First-principles data

DFT-PBEsol gives the (1 1 12)[1-10] symmetric tilt GB in C11b-structured WSi2 (remark: not checked against measurements) a γ_GB of 2.612 J/m². DFT-HSE06 predicts that B1 Pt2 Y1 (space group P6222) (r2SCAN-optimized geometry) has a Fermi velocity averaged over the Fermi surface of 3.64 ×10⁵ m/s. HISS gives Sb on Al's site in alpha-Al2O3 (space group R-3c) (net spin 1 μB at charge +1 and 0 μB at charge 0) (remark: one charge is never the lowest (negative U); such values missed their lab check) a full width at half maximum of the emission band at 0 K for electron capture at charge +1 of 0.80 eV and an emission bandwidth at 0 K for hole capture by a center of charge 0 of 0.72 eV. r2SCAN on r2SCAN+rVV10 geometries gives 2H-MoS2 (P63/mmc) with V on 2% of the Mo sites (3.7×10²⁰ cm⁻³) (bulk layered crystal, periodic array of neutral dopants, at the undoped r2SCAN+rVV10 lattice, no spin-orbit coupling) (remark: the same calculation in HSE06 missed its lab check) a rigid-band m*_opt of the dopant-free host at matched hole concentration of 0.785 mₑ and a bare plasma energy for the same number of holes in the rigid bands of the undoped host of 0.805 eV. r2SCAN+rVV10 predicts that a vacuum-separated ZrO2 (110) slab containing 6 cation planes and constructed from the tetragonal structure (space group P42/nmc) (hkl for a 3.6 × 3.6 × 5.2 Å cell, ε_biax = +3%, bare, symmetry enforced) (remark: this method missed its lab check; keeps its phase only while its symmetry is held) has a cation interlayer relaxation Δd_1,2 vs. bulk (counted from the surface inward, top and bottom averaged) of 2.0 %, a cation interlayer relaxation Δd_2,3 vs. bulk (counted from the surface inward, top and bottom averaged) of 1.1 % and a cation interlayer relaxation Δd_3,4 vs. bulk (counted from the surface inward, top and bottom averaged) of 0.8 %. r2SCAN+rVV10 predicts that H2S adsorbed on hydroxylated β-Ga2O3(010), with 5.8 terminal OH and 5.8 bridging OH per nm² (coverage 0.73 per nm², intact) has a distortion energy of the surface on adsorption of 0.29 eV, an adsorbate deformation energy of 0.01 eV, an adsorbate-slab interaction energy, excluding deformation energies of -0.92 eV, a non-local van der Waals contribution to the adsorption energy of -0.21 eV, a zero-point vibrational energy difference upon adsorption of 0.08 eV and a highest harmonic wavenumber of the adsorbate of 2685 cm^-1. B2GP-PLYP-D3(BJ)//ωB97X-D3(BJ) gives the gas-phase dissociative ionization e⁻ + Ga(CH2Ph)Cl2 → GaCl2⁺ + CH2Ph + 2 e⁻ (remark: not checked against measurements; spin-contaminated) a thermodynamic threshold energy at 0 K of 10.95 eV. DFT-PBEsol predicts that one W atom adsorbed on clean p(2×2)-reconstructed Si(100) with asymmetric dimers (remark: the same calculation in r2SCAN+rVV10 missed its lab check on barriers; it lies within the top layers, so is no ordinary adatom; assumes that the spin changes freely along the path) has a lowest hopping diffusion barrier of 2.573 eV. DFT-r2SCAN gives an O atom (bonded to 3 Ga; 2.79 Å from the defect) at an O vacancy holding one H (charge +1; as H on metal; the missing O was bonded to 1 In and 2 Ga; nearest metals Ga at 1.8 Å, In at 2.1 Å, Ga at 2.8 Å, Ga at 3.2 Å and Ga at 3.2 Å) in amorphous phase of In-Ga-Zn-O with 1:3:2 cation stoichiometry (remark: not checked against measurements; a learned potential made the glass; without the cell's charged background, about 0.2 eV higher per unit of positive charge; with the core hole its sign may differ) an initial-state oxygen 1s core-electron binding energy minus its mean value in the film without defects of -0.15 eV and an initial-state chemical shift of the O 1s XPS binding energy from the same atom's defect-free value of -0.10 eV. rev-vdW-DF2 gives the dissociation of SiOC(CF3)(CHC(CF3)(O))* into hfac* and Si* on Ir(111) (hfac: hexafluoroacetylacetonate) (remark: not checked against measurements) a Δ_rE for separately adsorbed species of 0.33 eV. harmonic transition-state theory on optB88-vdW//rev-vdW-DF2 gives the reaction cyclo[C(CCH2)CCCHCH]* → CH2CC(C)CHCHC* on Ni/Si-terminated NiSi(111) (remark: the same calculation in rev-vdW-DF2 missed its lab check on barriers; the surface itself rearranges; the barrier may be too low, as DFT didn't follow the whole path; a much lower path may exist) a base-10 logarithm of the forward reaction rate constant in s⁻¹ at 200 °C of -8.6, a base-10 logarithm of the forward reaction rate constant in s⁻¹ at 300 °C of -4.9, a base-10 logarithm of the forward reaction rate constant in s⁻¹ at 400 °C of -2.4 and a base-10 logarithm of the reverse reaction rate constant in s⁻¹ at 300 °C of 4.1. harmonic transition-state theory on optB88-vdW//rev-vdW-DF2 gives the elementary step CH3C(C)CHC(C)CH3* → CH3C(C)CH* + CH3CC* over Ru(0001) in the presence of 2.0 preadsorbed CN species per nm² (in-plane cell area 1.02 nm²) (remark: the same calculation in rev-vdW-DF2 missed its lab check on clean surfaces' barriers) a base-10 logarithm of the forward reaction rate constant in s⁻¹ at 200 °C of -2.2, a base-10 logarithm of the forward reaction rate constant in s⁻¹ at 300 °C of 0.5, a base-10 logarithm of the forward reaction rate constant in s⁻¹ at 400 °C of 2.5 and a common logarithm of the rate constant of the back reaction in s⁻¹ per site, at 300 °C and unit coverages of 3.9.